Computed values

Al2CS in R3m, N on the C site (N_C), biaxially strained by -2% in the ordered crystal's own (0001) plane, 1 out of 7 | HSEsol | calculated largest eigenvalue gap in the neighborhood of the Fermi level 1.704 eV | calculated energy gap between occupied and unoccupied states 0.000 eV
InAlSbAs in P3m1 | DFT-HSE06 | calculated E_gap 0.72 eV
tetradymite-type Bi2Se2Te, 2D sheet, layer count 3 | DFT-PBEsol | CBM depth below vacuum 4.68 eV
Ga3P2As in P-4m2, neutral As vacancy, 24-atom cell, from the pure elements | PET-OMat-S (machine-learned potential) | formation energy E_f 2.73 eV